First-principles data

a free-standing (101) film of 6 cation layers cut from tetragonal (P42/nmc) Hf0.5Zr0.5O2, indexed on a 3.6 × 3.6 × 5.2 Å cell, Hf and Zr in alternate planes, with 2 H2O taken up on each face, doped with 1 Si for Hf per 45 Å² cell, dopants in the second cation layer at the face with the higher vacuum level before doping; PBEsol on r²SCAN+rVV10 geometries (remark: the same calculation in r2SCAN+rVV10 missed its lab check); ΔE$_{seg}$ of Si from the film centre (favourable if < 0) -0.323 eV per Si
a free-standing (010) film of 6 cation layers cut from polar orthorhombic (Pca21) ZrO2, polar axis c, 2×1 cell, bare, doped with 1 Si for Zr per 54 Å² cell, dopants in the second cation layer; one-shot HSE06 on r²SCAN+rVV10 orbitals and geometries (remark: the same calculation in r2SCAN+rVV10 missed its lab check); ΔE$_{seg}$ of Si from the film centre (favourable if < 0) -0.121 eV per Si
free-standing rutile (P42/mnm) TiO$_2$(110) slab with 6 cation layers, 2×1 cell, bare, doped with 1 Si for Ti per 38 Å² cell, dopants in the second cation layer; r²SCAN+rVV10 (remark: this method missed its lab check); ΔE$_{seg}$ of Si from the film centre (favourable if < 0) -0.072 eV per Si